Computed values

Crystal, Symmetry, Case, Functional, Remark, Result
Y2AlGaN4, R3m, on the lattice of Y2ScGaN4, PBEsol, -, average nearest-neighbor distance 2.274 Å; average distance from the Al site to its 6 nearest neighbors 2.211 Å
Pb2FeTaO6, P4/mmm, "+3.6% shear, axes [110] and [001]", PBEsol, not the ground state, average nearest-neighbor distance 2.107 Å; smallest first-neighbour distance of iron 1.974 Å; maximum first-shell bond length around iron 2.045 Å
Ta3SnS6, P63/mcm, "-3% biaxial strain in the (0001) plane, other dimensions held", PBE, -, average nearest-neighbor distance 2.495 Å; smallest first-neighbour distance of tantalum 2.457 Å; maximum first-shell bond length around tantalum 2.479 Å
Ge3S5Se, P3m1, at the lattice parameters of Sn3S5Se, PBE+D3(BJ), -, average nearest-neighbor distance 2.524 Å; average distance from the Ge site to its 6 nearest neighbors 2.529 Å
hcp Cu, P63/mmc, "+2.25% biaxial strain in (10-10), no Poisson relaxation", PBEsol, -, average nearest-neighbor distance 2.538 Å; smallest first-neighbour distance of copper 2.538 Å; maximum first-shell bond length around copper 2.580 Å
HfSSe, -, two-dimensional (2D) nanosheet, LDA, -, average nearest-neighbor distance 2.551 Å; separation of the outermost nuclei along the surface normal 2.996 Å; lattice parameter a 3.619 Å; average distance from the Hf site to its 6 nearest neighbors 2.573 Å
Pb2Si3C4Ge, R3m, on the lattice of Sn2Si3C4Ge, rev-vdW-DF2, -, average nearest-neighbor distance 2.032 Å; average first-shell bond length around the Pb site 2.234 Å
ZnSnO3, Pnma, at the lattice parameters of CdSnO3, r2SCAN, -, average nearest-neighbor distance 1.978 Å; average distance from the Zn site to its 8 nearest neighbors 2.560 Å
PtAgCu3, R3m, "+3.6% biaxial strain in (11-20), no Poisson relaxation", PBE, -, average nearest-neighbor distance 2.676 Å; smallest first-neighbour distance of platinum 2.721 Å; maximum first-shell bond length around platinum 2.808 Å
Pb2SSe, -, two-dimensional (2D) nanosheet, PBEsol, -, average nearest-neighbor distance 2.721 Å; separation of the outermost nuclei along the surface normal 2.774 Å; lattice parameter a 4.250 Å; b 4.252 Å; average first-shell bond length around the Pb site 2.919 Å
RbH8InN4, P4/n, "+1.5% biaxial strain in (001), no Poisson relaxation", PBEsol, -, average nearest-neighbor distance 1.245 Å; smallest first-neighbour distance of hydrogen 1.028 Å; maximum first-shell bond length around hydrogen 1.030 Å
YAlN2, P3m1, at the lattice parameters of YScN2, PBEsol, -, average nearest-neighbor distance 2.306 Å; average distance from the Al site to its 6 nearest neighbors 2.252 Å
TiV2NbO8, Pm, "+4.5% shear, axes [010] and [100]", PBE, -, average nearest-neighbor distance 1.861 Å
Mg2AuAg, Fm-3m, "+3% biaxial strain in (111), no Poisson relaxation", LDA, -, average nearest-neighbor distance 2.787 Å; smallest first-neighbour distance of magnesium 2.787 Å; maximum first-shell bond length around magnesium 2.863 Å
In4Te2SeS, P3m1, -, PBE+D3(BJ), -, average nearest-neighbor distance 2.722 Å; lattice parameter a 4.150 Å; cell length c 17.05 Å; average distance from the In site to its 4 nearest neighbors 2.748 Å
AuInS2, -, two-dimensional (2D) nanosheet, PBE, -, average nearest-neighbor distance 2.478 Å; separation of the outermost nuclei along the surface normal 3.551 Å; lattice parameter a 4.164 Å; average first-shell bond length around the S site 2.498 Å